DFT results

## MnFe5Pt2 intermetallic (I4/mmm)
LAK results
density of states within about 0.2 eV of the Fermi level: 0.678 states/eV per atom
spin polarisation near the Fermi level: -59.29 %
largest spin moment on one atom: 3.690 μB

## W4V3 intermetallic (R-3m)
r²SCAN results
density of states within about 0.2 eV of the Fermi level: 0.773 states/eV per atom

## Mo7Ni intermetallic (Im-3m), at the lattice parameters of Ta7Ni
DFT-LDA results
density of states within about 0.2 eV of the Fermi level: 0.995 states/eV per atom
largest spin moment on one atom: 0.000 μB

## Hf3RhNi2Al3 intermetallic (P-62m)
r2SCAN-L results
density of states within about 0.2 eV of the Fermi level: 0.526 states/eV per atom

## Cr3Co7 intermetallic (C2/m), at the lattice parameters of Cr3Ir7
HSE results
density of states within about 0.2 eV of the Fermi level: 0.187 states/eV per atom
spin polarisation near the Fermi level: 76.82 %
largest spin moment on one atom: 3.497 μB

## RuCu3Al6 intermetallic (P3m1), strained +2.4% in shear between [1-100] and [0001]
HSE results
density of states within about 0.2 eV of the Fermi level: 0.168 states/eV per atom
energy relative to the unstrained cell: 2.079 meV/atom
shear stress: 1.815 GPa

## hcp Cu, biaxial ε∥ = +4.5%, (0001) plane
GGA-PBEsol results
density of states within about 0.2 eV of the Fermi level: 0.318 states/eV per atom
mean Fermi velocity: 9.576 10⁵ m/s
energy relative to the unstrained cell: 37.48 meV/atom
mean in-plane stress, positive in tension: 10.68 GPa

## MgMn3SSe3 (P3m1), on the lattice of MgZn3SSe3
WC results
density of states within about 0.2 eV of the Fermi level: 0.438 states/eV per atom
spin polarisation near the Fermi level: -48.39 %
largest spin moment on one atom: 4.133 μB

## MnIr2Sn (Fm-3m), on the lattice of MnIr2Ga
PBEsol+SOC results
density of states within about 0.2 eV of the Fermi level: 0.640 states/eV per atom
largest spin moment on one atom: 3.541 μB
largest orbital moment on one atom, in size: 0.048 μB

## Ir4Cu3Al (I4/mmm)
OFR2 results
density of states within about 0.2 eV of the Fermi level: 1.324 states/eV per atom

## Mo5Ru3Ni2 intermetallic (Cm), at 5 GPa
r2SCAN+rVV10 results
density of states within about 0.2 eV of the Fermi level: 0.874 states/eV per atom

## YCoGe (yttrium cobalt germanide) (P63/mmc)
HSE results
remark: doubtful: a missing or small moment may come from starting with too little spin, or none
density of states within about 0.2 eV of the Fermi level: 0.646 states/eV per atom

## TiAuAl (P63/mmc), -1.5% biaxial strain in the (10-10) plane
DFT-LDA results
density of states within about 0.2 eV of the Fermi level: 0.905 states/eV per atom

## Pd4Ag3Sn2 intermetallic (C2/m), at the lattice parameters of Pd4Cu3Sn2
GGA-PBEsol results
remark: doubtful
density of states within about 0.2 eV of the Fermi level: 0.250 states/eV per atom

## TlInS (thallium indium sulfide) (C2/m)
SCAN results
density of states within about 0.2 eV of the Fermi level: 0.110 states/eV per atom

## Sn2ZrS4Te2 (P-3m1), at 4 GPa
HSE results
density of states within about 0.2 eV of the Fermi level: 0.179 states/eV per atom